Calculated properties

Calculations on the reaction Cl* + H* → HCl(g) (recombinative desorption) at neighbouring atoms of two dimers in one row (Si-Cl and Si-H) on otherwise H-covered Si(001)-2×1, calculated in a cell of four dimers (1.18 nm² cell) with transition-state theory on RPBE//r2SCAN+rVV10 (remark: r2SCAN+rVV10 missed its lab check on barriers; a lower path may exist; the saddle may be that of another motion) yield a log10 of the rate constant of crossing the barrier in s⁻¹ (400 °C) of -6.6, a log10 of the rate constant of crossing the barrier in s⁻¹ (600 °C) of -1.7, a log10 of the rate constant of crossing the barrier in s⁻¹ (800 °C) of 1.4 and a log10 of the rate constant of crossing the barrier in s⁻¹ (1000 °C) of 3.5.

With transition-state theory on HSE06-D3(BJ)//r2SCAN+rVV10 with a ωB97M-V cluster correction, we obtain for the reaction CH3* + H* → CH4(g) (recombinative desorption) at the two atoms of one dimer (Ge-CH3 and Ge-H) on otherwise Cl-covered Si(001)-2×1 (2.36 nm² cell) (remark: r2SCAN+rVV10 missed its lab check on barriers) a log10 of the rate constant of crossing the barrier in s⁻¹ (400 °C) of -6.1, a log10 of the rate constant of crossing the barrier in s⁻¹ (600 °C) of -1.6, a log10 of the rate constant of crossing the barrier in s⁻¹ (800 °C) of 1.3 and a log10 of the rate constant of crossing the barrier in s⁻¹ (1000 °C) of 3.3.

Calculations on the reaction O-H* + O-ZnMe* → (O)2Zn* + CH4 (later ligand exchange; following O-H* + ZnMe2 → O-ZnMe* + CH4; the grafted Zn is bonded to one O of the surface) on a-SiO2 surface, OH coverage 4.1 nm⁻² (1.45 nm² cell) with transition-state theory on ωB97M-V//r2SCAN+rVV10 with a CCSD(T) cluster correction (remark: r2SCAN+rVV10 missed its lab check on barriers; may be largely strain; one patch of a glass that a learned potential made) yield a log10 of the rate constant of crossing the barrier in s⁻¹ (100 °C) of -3.9, a log10 of the rate constant of crossing the barrier in s⁻¹ (200 °C) of -0.5, a log10 of the rate constant of crossing the barrier in s⁻¹ (300 °C) of 1.6 and a log10 of the rate constant of crossing the barrier in s⁻¹ (400 °C) of 3.2.